DFT results

compound	space group	system	functional	hole effective mass (harmonic mean over directions) [m_e]	E(ε) − E(0) [meV atom⁻¹]	mean biaxial stress (tension positive) [GPa]
B$_7$As$_3$Sb$_4$	R3, No. 146	-1.2% (0001) biaxial strain	DFT (PBEsol)	0.235	4.566	-3.856